At the RPBE-D3(0) on r²SCAN+rVV10 geometries level, a lone S atom on unsupported graphene having a 21.8° tilt boundary of pentagon-heptagon defects (remark: r2SCAN+rVV10 missed the one such barrier measured; bonds of the sheet break open; a lower site may be missing; the atom probably desorbs more easily than it passes; partly strain, at r2SCAN+rVV10's lattice constant) shows a ΔE‡ for passage through the sheet (from the landing site) of 4.74 eV.